Computed values

| Compound | Symmetry | System | Method | Remark | Result |
|---|---|---|---|---|---|
| GaAs | - | defect pair of the arsenic vacancy and silicon replacing arsenic, spin-polarized, total moment 0 μB at charge state 0 and 1 μB at charge state -1 | DD-r²SCAN | one charge is never the lowest (negative U); such values missed their lab check | emission FWHM at 0 K for hole capture in charge state -1 0.13 eV |
| hexagonal La2O3 | - | nitrogen replacing oxygen, spin-polarized, total moment 1 μB at charge state 0 and 0 μB at charge state -1 | HISS | such values missed their lab check | emission FWHM at 0 K for electron capture in charge state 0 0.44 eV |
| wurtzite AlN | P63mc | Ta on Al's site, net spin 1 μB at charge +1 and 2 μB at charge 0 | DFT (r2SCAN) | such values missed their lab check | emission FWHM at 0 K for electron capture in charge state +1 0.47 eV |
| corundum (Al2O3) | - | rhenium replacing aluminum, spin-polarized, total moment 1 μB at charge state +3 and 2 μB at charge state +2 | HISS | such values missed their lab check | emission FWHM at 0 K for electron capture in charge state +3 0.76 eV |
| zinc-blende InP | F-43m | P on In's site, net spin 0 μB at charge +2 and 1 μB at charge +1 | DFT (r2SCAN) | such values missed their lab check | emission FWHM at 0 K for hole capture in charge state +1 0.20 eV |
| cubic BAs | - | iron replacing boron, spin-polarized, total moment 5 μB at charge state 0 and 4 μB at charge state -1 | DFT (r2SCAN) | the spin is unsure; such values missed their lab check | emission FWHM at 0 K for electron capture in charge state 0 0.10 eV; emission FWHM at 0 K for hole capture in charge state -1 0.10 eV |
| diamond cubic Si | Fd-3m | Se on Si's site next to Te on Si's site, net spin 1 μB at charge +1 and 0 μB at charge 0 | DFT (r2SCAN) | depends on the cell's size; such values missed their lab check | emission FWHM at 0 K for electron capture in charge state +1 0.03 eV; emission FWHM at 0 K for hole capture in charge state 0 0.03 eV |
| 4H-SiC | - | defect pair of the carbon vacancy and aluminum replacing silicon, hexagonal C site plus cubic (k) Si site, M(q = 0) = 1 μ_B, M(q = -1) = 0 μ_B | DD-r²SCAN | the spin is unsure; a lower electronic state was found; such values missed their lab check | emission FWHM at 0 K for hole capture in charge state -1 0.42 eV |
| monoclinic HfO2 | - | defect pair of titanium replacing hafnium and fluorine replacing oxygen, 3-fold Hf-coordinated O site, mean distance 2.08 Å, total magnetic moment 0 μB for q = +1 and 1 μB for q = 0, metastable configuration for q = 0 | DFT (r2SCAN) | such values missed their lab check | emission FWHM at 0 K for electron capture in charge state +1 0.54 eV |
| HfZrO4 | Pc | defect pair of the oxygen vacancy and yttrium replacing zirconium, at an O site coordinated by 1 Hf and 2 Zr (mean distance 2.11 Å), magnetic moment 1 μB in charge state -2 and 0 μB in charge state -3 | DFT (r2SCAN) | one charge is never the lowest (negative U); the pair isn't bound at some charges; the host also self-traps holes; such values missed their lab check | emission FWHM at 0 K for hole capture in charge state -3 0.43 eV |
| AlAs | - | vanadium replacing aluminum, spin-polarized, total moment 2 μB at charge state 0 and 3 μB at charge state -1 | DFT (r2SCAN) | such values missed their lab check | emission FWHM at 0 K for hole capture in charge state -1 0.15 eV |
| β-Si3N4 | - | tantalum interstitial defect, net spin moment: 1 μB for charge 0, 0 μB for charge -1, metastable defect configuration for charge -1 | DFT (r2SCAN) | one charge is never the lowest (negative U); such values missed their lab check | emission FWHM at 0 K for hole capture in charge state -1 0.50 eV |
| MgO | - | carbon replacing oxygen, spin-polarized, total moment 0 μB at charge state +6 and 1 μB at charge state +5 | DD-r²SCAN | it has rearranged away from the named sites; one charge is never the lowest (negative U); an unsure charge correction; such values missed their lab check | emission FWHM at 0 K for electron capture in charge state +6 0.73 eV |
| wurtzite GaN | P63mc | B on Ga's site next to a vacancy of N, net spin 0 μB at charge +3 and 1 μB at charge +2 | DFT (r2SCAN) | one charge is never the lowest (negative U); such values missed their lab check | emission FWHM at 0 K for electron capture in charge state +3 0.40 eV |
| alpha-quartz SiO2 | - | boron interstitial defect, net spin moment: 0 μB for charge +1, 1 μB for charge 0, metastable defect configuration for charge +1 | DD-r²SCAN | one charge is never the lowest (negative U); such values missed their lab check | emission FWHM at 0 K for electron capture in charge state +1 0.65 eV; emission FWHM at 0 K for hole capture in charge state 0 0.63 eV |
| rutile GeO2 | - | technetium replacing germanium, spin-polarized, total moment 3 μB at charge state 0 and 2 μB at charge state -1 | hybrid DFT (HSE06) | such values missed their lab check | emission FWHM at 0 K for hole capture in charge state -1 0.55 eV |